Within DFT-PBEsol, a neutral arsenic-on-phosphorus antisite (site 2 of 2) in ordered InP0.5As0.5 in Cc (32-atom host supercell, chemical potentials taken from the elemental phases) is found to have a formation energy E_f of 0.0 eV. Within r²SCAN+rVV10, YNiIn2 in Cmcm is found to have a density of states within about 0.4 eV of the Fermi energy of 0.436 states/eV per atom.